| compound | system | method | remark | binding energy (positive if bound) relative to a free Br atom (Fermi level at the CBM of In0.5Ga0.5As) [eV] |
|---|---|---|---|---|
| As dangling bond backed by one each of Al, Ga and In, with an Br atom added, near the interface of Al2O3 on As-terminated In0.5Ga0.5As(001) | interface 2: In0.5Ga0.5As(001)/Al2O3, lower In0.5Ga0.5As face, As termination, 0.8 Å into In0.5Ga0.5As | r2SCAN | one site in one model; the site was built around H, so may be tight; a lower structure may be missing; the passivant doesn't stay bonded at the defect; includes a wider rearrangement of the stack; the defect moves or rebonds away from this site; not checked against measurements | 2.44 |